## Cd2TeO5 (C2/c)
r2SCAN meta-GGA results
formation energy: -1.3 eV atom⁻¹

## KYbGeSe4 (P21)
r2SCAN+rVV10 results
formation energy: -1.2 eV atom⁻¹

## CuZnRhF6 (P42nm)
r2SCAN meta-GGA results
formation energy: -1.9 eV atom⁻¹

## Hf3Ni7As4 (C2/m)
r2SCAN meta-GGA results
formation energy: -0.7 eV atom⁻¹

## CuIn5S8 (P-42m)
r2SCAN meta-GGA results
formation energy: -0.7 eV atom⁻¹

## NiRu3As8 (P2/m)
r2SCAN meta-GGA results
formation energy: -0.4 eV atom⁻¹

## RbMnPS4 (I4/mcm)
r2SCAN+rVV10 results
formation energy: -0.8 eV atom⁻¹

## Ba3Pd8Au (R3m)
r2SCAN meta-GGA results
formation energy: -0.5 eV atom⁻¹

## hexagonal NiSe (P63/mmc)
r2SCAN meta-GGA results
formation energy: -0.3 eV atom⁻¹
experimental value: NiSe (phase not stated): formation enthalpy -14.7 kcal/mol (precipitated)

## CaAl2Cl8 (I41/acd)
r2SCAN+rVV10 results
formation energy: -2.1 eV atom⁻¹

## Na2ZrSe2S (C2/m)
r2SCAN meta-GGA results
formation energy: -1.6 eV atom⁻¹

## K3ZnNi2F9 (P4/mmm)
r2SCAN+U results
formation energy: -2.7 eV atom⁻¹

## Y2ZrPd3Al3 (Amm2)
r2SCAN meta-GGA results
formation energy: -0.9 eV atom⁻¹

## BiCrGeO6 (P42nm)
r2SCAN+U results
formation energy: -1.7 eV atom⁻¹

## Sc2NiSi3 (Fmmm)
r2SCAN meta-GGA results
formation energy: -0.8 eV atom⁻¹

## Hf4PdGa (P4/mcc)
r2SCAN meta-GGA results
formation energy: -0.5 eV atom⁻¹